reaction H$_2$* + Cl* → HCl* + H* on Si-terminated tetragonal WSi$_2$(112) by harmonic transition-state theory on RPBE//rev-vdW-DF2 → log10 of the forward rate constant in s⁻¹ (200 °C, per site at unit coverages) -4.0, log10 of the forward rate constant in s⁻¹ (300 °C, per site at unit coverages) -1.7, log10 of the forward rate constant in s⁻¹ (400 °C, per site at unit coverages) -0.1, log10 of the backward rate constant in s⁻¹ (300 °C, per site at unit coverages) 7.4
gas-phase reaction Sb(NHtBu)3 → Sb(NH2)(NHtBu)2 + Me2C=CH2 by transition-state theory on ωB97M-V//PBE0-D3(BJ) (remark: not checked against measurements) → log10 of the high-pressure rate constant in s⁻¹ (200 °C) -17.1, log10 of the high-pressure rate constant in s⁻¹ (300 °C) -11.8, log10 of the high-pressure rate constant in s⁻¹ (400 °C) -8.1
MgO [Fm-3m], vacancy of Mg, charge 0, spin 1, about D4h symmetry, nucleus: Mg with 6 O at 2.01 to 2.23 Å, 2.23 Å from the atom with the most spin, mean of 2 alike by PBEsol on HSE06 geometries (remark: HSE06, which gave the structure, may spread the hole too far; the isotropic part lacks core polarization) → isotropic ²⁵Mg hyperfine coupling a 1.33 MHz, axial ²⁵Mg hyperfine coupling b (A∥ = a + 2b) -0.26 MHz
unsupported (011) nanosheet comprising 12 cationic layers of orthorhombic Pca21-ZrO$_2$, polar axis c, with 3 H2O taken up on each face and 1 × (H⁺ taken off on the positive face and H⁺ added on the negative face) per 38 Å² cell by r²SCAN+rVV10 (remark: not checked against measurements) → mean cation Bader charge in cation layer 1 (counted from the polarization's positive face) 2.68 e, mean cation Bader charge in cation layer 2 (counted from the polarization's positive face) 2.69 e, mean cation Bader charge in cation layer 3 (counted from the polarization's positive face) 2.68 e, mean cation Bader charge in cation layer 4 (counted from the polarization's positive face) 2.68 e, mean cation Bader charge in cation layer 5 (counted from the polarization's positive face) 2.68 e, mean cation Bader charge in cation layer 6 (counted from the polarization's positive face) 2.68 e
B- and P-doped silica glass with B:P:Si = 3:2:14 (simulated as Si$_{28}$B$_6$P$_4$O$_{75}$), one HCl molecule, at one cell's bottleneck, in a ring of 8 Si, 2 B, 1 P and 11 O atoms, centred 1.31 Å from the nearest atom of the undisturbed glass, closest contact H to O 2.19 Å by PBE0-D3(BJ) on r²SCAN+rVV10 geometries (remark: not checked against measurements; the glass is a bond-switching model; for the intact gas, which may also react with the glass) → barrier to permeation (highest point of the easiest path through the glass, relative to the free gas) 1.30 eV, barrier to diffusion (highest point of the easiest path through the glass, relative to the lowest site) 1.70 eV
LiTaO$_3$ (lithium tantalate) [R3c, no. 161], LiNbO3-type structure, in shear on (0001) along [-1100], other stresses relaxed by r2SCAN (remark: on a k-mesh that may miss the band edges) → calculated band gap (at 0% shear strain) 4.34 eV, calculated band gap (at 1.4% shear strain) 4.31 eV, calculated band gap (at 3.5% shear strain) 4.30 eV, calculated band gap (at 7% shear strain) 4.37 eV, calculated band gap (at 10.5% shear strain) 4.52 eV, calculated band gap (at 14% shear strain) 4.62 eV
methyl-terminated OSG (SiCOH) with Me/Si ≈ 0.33 (Si$_{30}$C$_{10}$O$_{55}$H$_{30}$ cell), reaction Si-O + HCl → Si-Cl + H-O of one molecule with one Si-O bond, at one 1.63 Å bond picked for a low product, with the attacked Si bonded to 3 O and 1 C, and the leaving O to 2 Si at an angle of 151° to the bond by r²SCAN+rVV10 (remark: this method missed its lab check on reaction energies; the glass is a bond-switching model) → free energy of reaction (each gas at 1 bar, 25 °C) 0.17 eV, free energy of reaction (each gas at 1 bar, 400 °C) 0.72 eV, free energy of reaction (each gas at 1 bar, 900 °C) 1.41 eV
zinc diffusion along the Σ5 (310)[001] symmetric tilt grain boundary in fcc copper by RPBE (remark: the same calculation in r2SCAN missed its lab check) → segregation energy from its most stable site in bulk Cu (negative if bound) -0.17 eV
dissociative electron capture by Si(CF$_3$)Cl$_3$ in the gas phase giving SiCl$_3$ + CF$_3$⁻ by PBE0-D3(BJ)//ωB97X-D3(BJ) (remark: not checked against measurements) → thermochemical threshold energy at 0 K 1.87 eV
gaseous BiMe, name: methylbismuth by PBE0-D3(BJ)//ωB97X-D3(BJ) (remark: not checked against measurements) → vertical ionization energy 7.53 eV, vertical electron affinity 0.94 eV, adiabatic electron affinity 1.02 eV, anion vertical detachment energy 0.99 eV
isolated Cu⁰–Nb⁰ atom pair, lowest electronic state found, head-on collision, by centre-of-mass energy by scalar-relativistic ωB97M-V (remark: not checked against measurements) → distance of closest approach (at 1000 eV) 0.604 Å, distance of closest approach (at 3000 eV) 0.4256 Å
intermetallic Ti$_2$Cd [I4/mmm, no. 139], r2SCAN structure by HSE06 + Boltzmann transport with a constant mean free path (remark: the same calculation in r2SCAN missed its lab check) → apparent carrier density from the size of the mean Hall coefficient at 295 K 1.38 ×10²² cm⁻³, Hall mobility at 295 K per nm of mean free path 1.98 cm²/(V s)
SiHF$_2$/RuSi(110) (CsCl-type, Ru/Si-terminated) by RPBE//rev-vdW-DF2 (remark: the same calculation in rev-vdW-DF2 missed its lab check) → formation energy (against HF(g), SiH4(g) and H2(g)) -3.02 eV
extra tin atom in CH$_2$-bridged organosilicate glass (SiCOH) with a CH$_2$ bridge fraction of 0.25, charge 0, mean over cells by r2SCAN (remark: not checked against measurements; the glass is a bond-switching model) → barrier to migrate 10 Å from its lowest site 2.36 eV
the aqueous cleavage of the Ga-O bond of Ga(OH)2(H2O)-OSi(OH)3 (a cluster model of a silicate of Ga) by HF with H3O⁺, 3 further explicit waters, etchant at 1 mol/L, its parts already together, a path on which the metal first binds the new group by ωB97M-V/C-PCM//B3LYP-D4 (remark: this method missed its lab check; includes the metal's uptake of water; the metal may hold too few waters; forms with a further bridge, which can be much lower, were left out) → Gibbs energy of the reactant complex relative to the separated reactants (25 °C) -27.2 kJ/mol, Gibbs energy of the first transition state relative to the separated reactants (Ga-F forms and H transfer, 25 °C) -11.5 kJ/mol, Gibbs energy of the first intermediate relative to the separated reactants (with the bond whole and a new group other than water on the metal, 25 °C) -69.0 kJ/mol, Gibbs energy of the second transition state relative to the separated reactants (H transfer, 25 °C) -20.6 kJ/mol, Gibbs energy of the second intermediate relative to the separated reactants (with the bond whole and a new group other than water on the metal, 25 °C) -36.9 kJ/mol, Gibbs energy of the third transition state relative to the separated reactants (Ga-O breaks, 25 °C) -32.5 kJ/mol
fluorine substituted for nitrogen in a stack of orthorhombic Hf$_{0.5}$Zr$_{0.5}$O$_2$ sandwiched between TiN(111) electrodes with 5.6 extra oxygen atoms per square nanometer, 1.0 Å inside the electrode from interface 1, at a site bonded to 6 Ti, 6.3×10¹³ per cm² by LAK (remark: one site in one model; the oxide holds a little charge at the Fermi level; only its sign was checked against measurements) → shift of the electron barrier (positive if the effective work function rises) 0.03 eV
magnesium- and niobium-codoped wurtzite GaN, with 25% and 12.5% of cation sites occupied, respectively, stress-free, one quasi-random Ga30Mg12Nb6N48 cell by r²SCAN+rVV10 → mean Bader charge of Ga 1.64 e, mean Bader charge of Nb 2.36 e, mean Bader charge of Mg 1.70 e, mean Bader charge of N -1.75 e
regular Ga-O bond near the a-Al$_2$O$_3$/a-InGa$_3$Zn$_2$O$_8$ interface, 1.3 Å into the amorphous Al2O3 from interface 1, total charge 0, reaction: among the atoms of Ga-O + H2, a step that breaks H-H and forms O-H and Al-H by r²SCAN+rVV10 (remark: one path at one site in one model; a more direct path may be much lower; a higher saddle may be missing; not checked against measurements) → energy of the transition state relative to the neutral site alone and H2 in the gas 2.40 eV
surface decomposition of Al(CH$_3$)ClI* to Al(CH$_3$)I* + Cl* on the Al termination of Al$_3$Ti(110) by rev-vdW-DF2 (remark: this method puts whole depositions too far uphill) → reaction energy (each species adsorbed separately) 0.19 eV
dried amorphous SiO2, with strained, exposed Si and 1.4 free OH per nm², C atom (bonded to 2 N, and to Si of the surface) of intact adsorbed 1,3-dimethylimidazol-2-ylidene, coverage 0.69 per nm² by PBEsol ΔSCF on r²SCAN+rVV10 geometries (remark: not checked against measurements; one small patch, and a learned potential made the glass; the surface is metastable, as it has a lower form) → core-level C 1s binding-energy shift (relative to C bonded to 2 N in gaseous IMe) 2.23 eV
non-crystalline InGaZnO$_4$ formed by cooling at 270 kelvin per picosecond, O atom (bonded to 2 In, 1 Ga and 1 Zn at 1.89 to 2.18 Å), defect-free, quenched sample 2 by r2SCAN (remark: such values missed their lab check; a learned potential made the glass) → quadrupole coupling C_Q of ¹⁷O 2.40 MHz, field-gradient asymmetry η 0.39
TiN(100) (clean surface), reaction MoF6 → MoF6* (between the inhibitors) at a full inhibitor layer of butylphosphonic acid (bound by BuPO3H2 → PC4H10O3* + ½ H2; 5.6 per nm²), less one molecule per cell,, 1.78 nm² cell by optB88-vdW//r²SCAN+rVV10 (remark: not checked against measurements; the top may be a constrained point on the way into the layer) → transition-state energy (relative to the separated reactants) -1.22 eV
C$_7$H$_4$O$_3$²⁻ in aqueous solution, singlet; ligand, in any protonation state: salicylate by ωB97M-V/SMD//B3LYP-D4 with no outer waters → intrinsic atomic orbital charge on the most negative donor atom -0.87 e
Si(100)-(2×1), with one H on each dimer atom, reaction SiH3(NSi2H6) → SiH3* + NSi2H6* (opening one of the surface's Si-Si bonds), 1.18 nm² cell by rev-vdW-DF2//r²SCAN+rVV10 (remark: not checked against measurements) → reaction energy (from the separated reactants to the adsorbed products) -0.09 eV